First-principles data

r2SCAN ΔSCF predicts that an added O atom (bonded to 3 Hf at 2.07 to 2.11 Å; 3.8 Å into the monoclinic HfO2(010) from the electrode's outer plane) at interstitial O (3.8 Å into the monoclinic HfO2(010) from the electrode's outer plane) in a stack of Mo(110)/m-HfO$_{2}$(010)/Mo(110) MIM structure with 5.6 added oxygen atoms per nm² (remark: atoms' shifts narrowly missed their lab check; one small model of the interface; includes a wider rearrangement of the stack; atoms move off their sites; the oxide's binding energies are probably too high) has a core-level O 1s binding energy (from the Fermi level, calibrated to one measured line) of 530.81 eV.

DD-PBE0 on r2SCAN geometries predicts that interstitial Fe in amorphous Al$_{2}$O$_{3}$ (q = +1, E$_{F}$ = E$_{g}$/2 above the VBM, average of the lowest-energy sites of all cells) (remark: not checked against measurements; a learned potential made the glass) has a solution energy (against a free Fe atom) of -2.26 eV.

DFT-r2SCAN predicts that a Zn atom (bonded to 4 O and 1 H; to 4 O without the defect; 1.97 Å from the defect) at interstitial H (charge -1; as H on metal; nearest metals Zn at 1.6 Å, Zn at 2.0 Å, Zn at 2.4 Å, Ga at 2.5 Å and Ga at 2.9 Å) in amorphous Ga-Zn oxide (Ga:Zn = 1:2) (remark: not checked against measurements; a learned potential made the glass; usually not the lowest form at this charge; includes a lasting rearrangement of the glass; without the cell's charged background, about 0.2 eV higher per unit of positive charge; with the core hole its sign may differ) has an initial-state Zn 1s binding-energy shift (relative to its element's mean in the defect-free film) of 0.32 eV and an initial-state Zn 1s binding-energy shift (relative to the same atom without the defect) of -0.33 eV.

r2SCAN+rVV10//rev-vdW-DF2 gives the reaction Ni(CH2CHCH2)Cp(g) + 2 Al(CH3)3(g) → NiAl(s) + 1/8 Al(CH3)2Cp(g) + 7/8 Al(CH2CHCH2)(CH3)2(g) + CpH(g) + 15/8 C2H4(g) + 7/4 H2(g) (remark: this method missed its lab check, putting depositions too far uphill) an electronic reaction energy of 0.46 eV, a reaction free energy with each gas at 1 bar (200 °C) of -1.07 eV, a reaction free energy with each gas at 1 bar (300 °C) of -1.34 eV and a reaction free energy with each gas at 1 bar (400 °C) of -1.60 eV.

DFT-r2SCAN gives a freestanding 2.96-nm-thick (111)-oriented thin film of Ta (tantalum) (space group Im$\bar{3}$m) (conduction along [1$\bar{2}$1] at 300 K, 31 atomic planes thick) (remark: not checked against measurements; magnetic here, unlike the bulk, perhaps spuriously; functionals differ widely on its moments) a ballistic conductance per width (Fermi level shifted by -0.2 eV) of 33.9 G₀/nm, a ballistic conductance per width (Fermi level shifted by -0.1 eV) of 30.3 G₀/nm, a ballistic conductance per width (Fermi level shifted by +0.1 eV) of 27.8 G₀/nm and a ballistic conductance per width (Fermi level shifted by +0.2 eV) of 25.1 G₀/nm.

rev-vdW-DF2 predicts that the reaction CCHC* → CHC* + C* on Rh(111) precovered with 6.0 N per nm² (1.01 nm² cell) (remark: not checked against measurements; the layer has a lower arrangement that the search missed) has a reaction energy (each species adsorbed separately) of 0.75 eV.

r2SCAN+rVV10 gives the reaction C2H2(g) → C2H2* (addition to dangling bonds; one C atom bonds to each site) at the two atoms of one dimer (bare Si and bare Si) on otherwise Cl-terminated Si(001)-(2×1) (periodic cell with a 2.36 nm² cross section) a change in the cell's outward dipole (at the transition state, from the surface before the step) of 0.33 e Å and a change in the cell's outward dipole (with the products adsorbed, from the surface before the step) of 0.20 e Å.

HSE06 ΔSCF on r2SCAN+rVV10 geometries gives an O atom (bonded to C and In; accepting an H bond from O; one of 6 alike) of intact adsorbed In(acac)3 on hydroxylated α-Al2O3(0001), with 15.3 bridging OH per nm² (coverage 0.73 per nm²) (remark: not checked against measurements) a core-level O 1s binding-energy shift (relative to O bonded to C and In in gaseous In(acac)3) of -0.92 eV.

r2SCAN+rVV10 on rescaled r2SCAN geometries gives P trapped at a vacancy of O in RuO2 (space group P42/mnm) (P next to 3 O, host Ru displaced off the lattice sites) (remark: not checked against measurements; run without spin, though r2SCAN would give the crystal moments) a binding energy of interstitial P to the vacancy (positive if they attract, without zero-point energy) of 2.17 eV and a binding energy of interstitial P to the vacancy (positive if they attract, with zero-point energy from r2SCAN) of 2.18 eV.

rev-vdW-DF2 gives the band of the rock of CH3 bonded to N (the 3rd highest in wavenumber of 4 such; 2 modes per cell) at the reacting site after the step O-H* + SiMe2(NMe2)2 → O-SiMe(NMe2)2* + CH4 on amorphous SiO$_{2}$ with 4.1 OH/nm² (lateral cell size 1.5 nm²) (remark: such values missed their lab check in r2SCAN+rVV10; one small patch, and a learned potential made the glass; the product may have lower forms) a harmonic wavenumber (intensity-weighted mean) of 1127 cm-1.

HSE06 on r2SCAN geometries predicts that an O atom (bonded to 1 In and 2 Ga; 3.43 Å from the defect) at an O vacancy (charge 0; the missing O was bonded to 2 In and 1 Ga; nearest metals Ga at 1.7 Å, In at 1.9 Å, In at 2.4 Å, In at 3.0 Å and Ga at 3.1 Å) in amorphous In-Ga oxide (In:Ga = 2:1) (remark: such values missed their lab check; a learned potential made the glass) has a quadrupole coupling C_Q of ¹⁷O of 4.49 MHz.

DFT-HSE06 gives a gallium–vacancy defect pair (Ga$_\text{Zn}$–V$_\text{O}$) in B4 zinc oxide (overall spin moment 0 μB when the defect charge is +3, 1 μB when it is +2, metastable arrangement when it is +2) (remark: one charge is never the lowest (negative U); the pair isn't bound at some charges; such energies were too low in their lab check) a vertical photoionization energy (electron release from charge +2) of 1.97 eV and a vertical emission energy if radiative (hole capture at charge +2) of 0.58 eV.

DFT-HSE06 predicts that O on P's site next to a vacancy of In in zinc-blende InP (space group F-43m) (charge -1, spin 1/2, about Cs symmetry, nucleus: P with 4 In at 2.56 to 2.58 Å, 4.06 Å from the atom with the most spin, mean of 2 alike) (remark: the isotropic part lacks core polarization) has an isotropic ³¹P hyperfine coupling a of 32.3 MHz and an axial ³¹P hyperfine coupling b (A∥ = a + 2b) of 15.3 MHz.

LAK on r2SCAN geometries gives an O atom (bonded to 1 In and 3 Zn; 3.20 Å from the defect) at an O vacancy holding two H (charge 0; as two H on metals; the missing O was bonded to 4 In; nearest metals In at 2.2 Å, In at 2.3 Å, In at 2.4 Å, In at 2.8 Å and Zn at 3.0 Å) in amorphous oxide with a metal composition of In:Ga:Zn = 2:1:3 (remark: such values missed their lab check; a learned potential made the glass) a quadrupole coupling C_Q of ¹⁷O of 1.19 MHz.

r2SCAN+rVV10 predicts that the reaction Si-OH + CH3OH → Si-OCH3 + H2O of one molecule with one Si-OH bond in amorphous SiO2 with one OH group to six Si (modelled as Si36O75H6) (at one 1.61 Å bond picked as typical, with the attacked Si bonded to 4 O, and the leaving O to 1 H and 1 Si at an angle of 127° to the bond) (remark: the glass is a bond-switching model; the highest of 2 saddles; a higher saddle may lie on the way) has a zero-point correction to the transition-state energy (relative to the free gas and the empty glass) of -0.01 eV.

harmonic transition-state theory on RPBE//rev-vdW-DF2 predicts that the elementary step *AlH$_{2}$(N(CH$_{3}$)$_{3}$) → *AlH$_{2}$ + *N(CH$_{3}$)$_{3}$ on the (111) surface of platinum (remark: a pose with a barely broken bond is lower; the path may rise further; only an estimate, as no saddle converged; further bonds break past the saddle) has a log10 of the forward rate constant in s⁻¹ (200 °C) of 7.6, a log10 of the forward rate constant in s⁻¹ (300 °C) of 8.4 and a log10 of the forward rate constant in s⁻¹ (400 °C) of 9.0.